Calculated properties

r2SCAN+rVV10 with HSE06 band edges run on BaSe(100) contacted by TaS2(0001) (remark: this method failed a lab check: a barrier's change between two metals on one substrate) finished: n-type SBH = 2.43 eV, p-type SBH = 0.24 eV
HSE06 with spin–orbit coupling run on interface of Ge0.625Si0.375 with Ge0.3125Si0.6875 on Si(001) finished: conduction band step from the first layer to the second layer = -0.125 eV, valence band step from the second layer to the first layer = 0.328 eV, calculated energy gap of the first layer = 0.693 eV, calculated energy gap of the second layer = 0.896 eV
r2SCAN+rVV10 with HSE06 band edges run on GeSb2Te4(0001) deposited on BiOF(001) finished: valence band step from the substrate to the film = 2.67 eV
r2SCAN+rVV10 run on Ag(111)/Sc-terminated ScB2(0001) interface finished: work of separation (WoS) = 2.85 J m-2, metal–substrate work of adhesion W_a (not exceeding 2σ_metal) = 2.48 J m-2, Young contact angle θ_Y = 0 deg, metal–substrate distance = 2.56 Å
r2SCAN+rVV10 with HSE06 band edges run on HgF2(110) contacted by bcc W(110) (remark: this method failed a lab check: a barrier's change between two metals on one substrate) finished: n-type SBH = 0.05 eV, p-type SBH = 2.44 eV
r2SCAN+rVV10 with HSE06 band edges run on Ag(111)/NaCl(110) interface finished: n-type SBH = 2.87 eV [experiment: Ag on NaCl: Schottky barrier for electrons 4.3 eV (single crystal, evaporated Ag contact, photoelectric threshold and Fowler analysis, internal photoemission)]
r2SCAN+rVV10 run on HoAs(100) on LaCd(100) finished: work of interfacial separation = 1.50 J m-2, shortest nearest-neighbor distance across the interface = 2.96 Å, work function difference (film minus the substrate) = 1.21 eV
r2SCAN+rVV10 run on TiIr3(100) on CuSbS2(001) (remark: this method failed a lab check: work of separation) finished: work of interfacial separation = 2.95 J m-2
r2SCAN+rVV10 run on monolayer MoSSe (S side down) on TiTe2 finished: W_ad (unrelaxed) = 0.277 J m-2, interlayer spacing at the contact = 3.511 Å, contact work function = 5.027 eV, vacuum level shift on adding the 2D layer = -0.700 eV
r2SCAN+rVV10 run on Al(111)/HfSiO4(100) interface finished: metal–substrate distance = 1.95 Å
DFT-r2SCAN run on film of ErH2 on 4H-SiC(0001) finished: interface energy per unit area = 1.62 J m-2
r2SCAN with HSE06's opening run on SiO2(amorphous)/HfO2(largely crystalline) with a layer of 75% Ti–25% Nb mixed oxide (remark: a learned potential made the glass) finished: calculated slab band-gap energy = 4.233 eV
DFT-r2SCAN run on a-Tm0.9La0.1O1.5 deposited on Ga2AsSb (remark: a learned potential made the glass; this method failed its lab check) finished: insulator density = 8.716 g/cm³, insulator ε_∞ = 3.818
r2SCAN+rVV10 run on TiIr3(100) on ZrH2(101) finished: work of interfacial separation = 4.35 J m-2, shortest nearest-neighbor distance across the interface = 1.79 Å, work function difference (film minus the substrate) = 1.38 eV
r2SCAN+rVV10 run on SmRh(100) on NaCl(100) finished: shortest nearest-neighbor distance across the interface = 2.56 Å, interfacial dipole energy = 1.44 eV
r2SCAN with HSE06 band edges run on film of WIr3 on GaN(10-10) (remark: this method failed its lab check) finished: n-type SBH = 1.26 eV, p-type SBH = 1.90 eV